Simulation summary

According to ωB97M-V with measured sublimation enthalpies and rev-vdW-DF2's formation energy of the solid, the reaction 3 Rh(C2H4)2Cp(g) + 4 SiH4(g) → Rh3Si4(s) + 3 CpH(g) + 6 C2H4(g) + 13/2 H2(g) (remark: this method missed its lab check) has a reaction enthalpy ΔH at T = 298 K of -6.28 eV.
At the ωB97M(2) with measured sublimation enthalpies and rev-vdW-DF2's formation energy of the solid level, the reaction RuH2(PF3)4(g) + SiCl4(g) + H2(g) → RuSi(s) + 4 PF3(g) + 4 HCl(g) (remark: the same calculation in ωB97M-V missed its lab check) shows a reaction enthalpy ΔH at T = 298 K of 4.32 eV.
At the CCSD(T) with measured sublimation enthalpies level, the reaction Ru(PhEt)(chd)(g) + 8 O2(g) → Ru(s) + C6H6(g) + 8 CO2(g) + 6 H2(g) (PhEt: ethylbenzene, chd: 1,3-cyclohexadiene) shows a reaction enthalpy ΔH at T = 298 K of -33.84 eV.
According to CCSD(T) with measured sublimation enthalpies and rev-vdW-DF2's formation energy of the solid, the reaction Ni(CH2CHCH2)Cp(g) + Si2H6(g) → NiSi2(s) + 4 C2H2(g) + 4 H2(g) has a reaction enthalpy ΔH at T = 298 K of 5.67 eV.